{"formula": "Mg4NiIrIn2", "sg": "P-6m2", "xc": "r2SCAN", "nearest neighbours (Ir–In) [Å]": 2.64, "nearest neighbours (Ni–In) [Å]": 2.64, "nearest neighbours (Mg–Ir) [Å]": 2.73, "nearest neighbours (Mg–Ni) [Å]": 2.75}
{"formula": "InNbF6", "sg": "R-3", "xc": "r²SCAN shifted to the HSE06 gap", "refractive index at long wavelengths": 1.66, "electronic permittivity": 2.77, "refractive index at 589 nm": 1.71, "birefringence at long wavelengths": 0.021, "birefringence at 589 nm": 0.024, "Abbe number": 18}